With PBEsol ΔSCF on r2SCAN+rVV10 geometries, we obtain for a surface Rh atom (bonded to 9 Rh, and to Cl of the adsorbate; 0.1 Å above the adsorbate-free surface's top heavy atom; one of 2 alike) beside intact adsorbed SiMe2Cl2 on adsorbate-free Rh (111) facet (surface coverage 1.01 nm⁻²) (remark: its lab check passed, but had no case like this; at best metastable, as a reacted form is lower) a Rh 3d5/2 binding energy (referenced to the Fermi level, calibrated to one measured line) of 306.84 eV and a XPS chemical shift of Rh 3d5/2 from the substrate component of -0.38 eV. Calculations on Cl on O's site next to Li on Ga's site in β-Ga2O3 (space group C2/m) (charge +1, spin 1, on the Ga site with 4 O at a mean 1.84 Å and the O site with 3 Ga at a mean 1.91 Å, about Cs symmetry, nucleus: O with 3 Ga at 1.86 to 2.04 Å, 2.4 Å from the atom with the most spin, mean of 2 alike) with HSE06 hybrid DFT yield a smallest-magnitude principal value of the ¹⁷O hyperfine tensor of -6.80 MHz, a ¹⁷O HFC principal value A_ii (second largest in magnitude) of -6.93 MHz, a principal component of A(¹⁷O) with the largest absolute value of -53.1 MHz and an A_iso^core(¹⁷O) of 13.1 MHz. With r2SCAN+rVV10, we obtain for the etch reaction MgCl2(s) + 2 Htfac(g) → Mg(tfac)2(g) + 2 HCl(g) (tfac = trifluoroacetylacetonate) of solid MgCl2 (space group R-3m) a total reaction energy per atom removed of 1.43 eV. With r2SCAN meta-GGA, we obtain for a vacancy of Te next to interstitial H in zinc-blende CdTe (space group F-43m) (charge +1) (remark: such values missed their lab check, which had only other elements) a Cd 3d ΔBE (initial state, defective minus perfect crystal, 2-atom average at 2.2 Å from the defect center) of 0.37 eV, a Cd 3d ΔBE (initial state, defective minus perfect crystal, 2-atom average at 3.9 Å from the defect center) of 0.65 eV, a Te 3d ΔBE (initial state, defective minus perfect crystal, 3-atom average at 4.2 Å from the defect center) of 0.20 eV, an initial-state Te 3d ΔBE referenced to the defect-free host (1 atom, distance to defect center 4.3 Å, algebraic minimum over 2 nonequivalent sites at that distance) of 0.20 eV, an average initial-state Te 3d core-level shift (CLS, binding-energy scale) from pristine bulk for 2 atoms in the shell 4.3 Å from the defect center, higher in value of the shell's 2 environments of 0.30 eV and a Te 3d ΔBE (initial state, defective minus perfect crystal, 2-atom average at 4.7 Å from the defect center) of 0.35 eV. Calculations on copper substituting for boron in BN (space group No. 216) (spin state with total moment 3 μB for defect charge +1 and 2 μB for defect charge 0) with DD-r2SCAN (remark: such barriers missed their lab check, and real ones can be far lower) yield a hole capture barrier E_b (classical, CCD, initial charge state q = 0) of 0.30 eV and a Marcus barrier for hole capture in charge state 0 of 0.25 eV. With r2SCAN + T-matrix and Boltzmann transport, we obtain for chromium substituting for aluminum in corundum (Al2O3) (charge state -1, 4 unpaired electrons, free-carrier scattering neglected, defect concentration 1 × 10²⁰ cm⁻³, directionally averaged) (remark: this method missed its lab check on dopants that give free carriers; leaves out scattering by the defect's spin or reorientation) a phonon thermal conductivity at room temperature with the defect's mass mismatch but unchanged force constants of 37.0 W m-1 K-1. Calculations on RuOF4 adsorbed on Ru(0001) with an Zn precoverage of 15.7 nm⁻² (periodic surface cell of 1.02 square nanometres) with rev-vdW-DF2 (remark: an adsorbed state may be short-lived) yield a Bader net charge Q_ads of -1.70 e, an adsorption-induced work function change of 1.05 eV and a wavenumber of the stiffest harmonic adsorbate mode of 625 cm-1. With HSE06 on r2SCAN geometries, we obtain for an O atom (bonded to 2 Ga and 2 Zn; 3.64 Å from the defect) at interstitial H (charge -1; as a hydroxyl; nearest metals Zn at 2.4 Å, Ga at 2.4 Å, Ga at 2.4 Å, Zn at 2.5 Å and Ga at 2.6 Å) in amorphous GaZnO_x (Ga/Zn = 2/1) (remark: such values missed their lab check; a learned potential made the glass; metals trap two of the electrons; includes a lasting rearrangement of the glass) a ¹⁷O quadrupole coupling constant (C_Q) of 3.58 MHz. Calculations on Mo migration by the vacancy mechanism in Al (space group Fm-3m) (on Al's site, paired with a vacancy of Al) with PBEsol on r2SCAN geometries (remark: the same calculation in r2SCAN missed its lab check on differences between solutes) yield a diffusion activation energy at the equilibrium vacancy concentration of 2.96 eV and an extrinsic diffusion activation energy (fixed vacancy concentration) of 2.27 eV. Calculations on NbAl3 (space group I4/mmm) (D022 structure, in shear on (110) along [1-10], other stresses relaxed) with r2SCAN meta-GGA (remark: past the first instability in r2SCAN) yield an E_strain at shear strain γ = 19.2% of 139.3 meV/atom, an E_strain at shear strain γ = 20.2% of 151.1 meV/atom, an E_strain at shear strain γ = 21% of 161.6 meV/atom, an E_strain at shear strain γ = 21.9% of 172.8 meV/atom, an E_strain at shear strain γ = 22.8% of 183.4 meV/atom and an E_strain at shear strain γ = 24.5% of 203.4 meV/atom. With HSE06 ΔSCF on r2SCAN+rVV10 geometries, we obtain for an N atom (bonded to 2 C and Mo; accepting an H bond from O) of intact adsorbed Mo(NMe2)4 on HfO2 (amorphous, 6.7 surface OH per nm²) (surface coverage 0.84 nm⁻²) (remark: its lab check passed, but had no case like this; one small patch, and a learned potential made the glass; a lower magnetic state wasn't used; at best metastable, as a reacted form is lower) a N 1s BE (vs. E_vac of the adsorbate-free surface, one-point calibration to experiment) of 402.26 eV. With r2SCAN+rVV10, we obtain for the band of the Si-N stretch of NH2 bonded to Hf and Si (mixed with the motion of the slab's own bonds; symmetric Si-N stretch of N bonded to Hf and two Si; 5 modes per cell) at the reacting site after the step N-HfCl2(NH2)* + NH3 → N-HfCl(NH2)2* + HCl (earlier: HfCl4 binds at N-H and loses Cl as HCl, then NH3 replaces the grafted group's Cl with NH2, releasing HCl) on β-Si3N4(0001) with 6.0 NH2 and 6.0 NH per nm² (1.5 nm² cell) (remark: such values missed their lab check in r2SCAN+rVV10; the product may have lower forms; less sure, as it couples to atoms that were held) an ω_harm (intensity-weighted mean) of 821 cm-1 and a harmonic frequency with H replaced by D of 766 cm-1. Calculations on the indium–vacancy pair in Ge-I (at the measured lattice, charge 0, spin 1/2, about C2h symmetry, nucleus: Ge with 4 Ge at 2.45 to 2.46 Å, 6.34 Å from the atom with the most spin, mean of 2 alike) with HSE06 hybrid DFT (remark: probably depends on the cell's size; sensitive to the k-mesh) yield a spin density integrated over the atom's Voronoi cell of 0.007 electrons, a s-orbital spin population in the atom's PAW sphere of 0.002 electrons and a spin-up minus spin-down p occupation in the atom's PAW sphere of 0.002 electrons. With r2SCAN+rVV10, we obtain for the reaction O-H* + O-Co(iPr-amd)* → (O)2Co* + HiPr-amd (later ligand exchange; following O-H* + Co(iPr-amd)2 → O-Co(iPr-amd)* + HiPr-amd; the grafted Co is bonded to one O of the surface; iPr-amd = N,N'-diisopropylacetamidinato) on amorphous SiO2 surface bearing 4.1 OH groups per nm² (1.45 nm² simulation cell) (remark: one patch of a glass that a learned potential made; the reference surface isn't in its lowest form) a zero-point vibrational correction to E_a, from the start of the path of -0.06 eV. With RPBE, we obtain for Si diffusion along the coincidence interface of Cu(111) with bcc Ta(110) (14:10 lattice match, 10.2° rotation, strains of 3.1% and -2.7% in Ta) (remark: the same calculation in r2SCAN missed its lab check; an idealized interface; may depend on the cell's width) a sum of migration energy along [-101] and any defect formation energy of 1.32 eV, a sum of migration energy along [1-21] and any defect formation energy of 1.32 eV, a change in diffusion activation energy from bulk to boundary (direction of lowest activation energy) of -0.24 eV and a Q_gb,min − Q_bulk + E_seg of -0.57 eV. With r2SCAN with HSE06 band edges, we obtain for iridium substituting for aluminum in ordered Ga0.875Al0.125As (space group No. 216) (alloy with ordered site occupancies) (remark: spin-orbit coupling matters here, and is left out; less sure for a partly filled d or f shell; a charge may not be stable) a (-1/-2) defect level above the top of the valence band of 1.48 eV and a (-1/-2) defect level below the bottom of the conduction band of 0.00 eV.